First-principles data

orthorhombic InPd₄BiSb₂ (Imm2) by DFT-r2SCAN -> mean distance from Bi to its 6 nearest neighbours 2.818 Å
monoclinic KBiSSe (Cm) by DFT-PBEsol -> mean distance from Bi to its 6 nearest neighbours 2.891 Å
monoclinic Sc₃Bi₂Te (C2/c) by DFT-r2SCAN -> mean distance from Bi to its 6 nearest neighbours 2.981 Å
Bi5AsSb2Se4Te8 (Pm) by HSE06+D3 -> mean distance from Bi to its 6 nearest neighbours 3.074 Å, mean distance from As to its 6 nearest neighbours 2.881 Å
monoclinic Sc₃BiSe₄TeS (Cm) by r2SCAN+rVV10 -> mean distance from Bi to its 6 nearest neighbours 2.966 Å, mean distance from Sc to its 6 nearest neighbours 2.770 Å
monoclinic Bi₂Te₂O₇ (C2/m) by DFT-HSE06 -> mean distance from Bi to its 6 nearest neighbours 2.378 Å
monoclinic Ru₂BiPb₃ (C2/m) by DFT-r2SCAN -> mean distance from Bi to its 6 nearest neighbours 3.099 Å, mean distance from Pb to its 6 nearest neighbours 3.104 Å
triclinic Y₅BiSc₂O₁₂ (P1) by DFT-r2SCAN -> mean distance from Bi to its 6 nearest neighbours 2.377 Å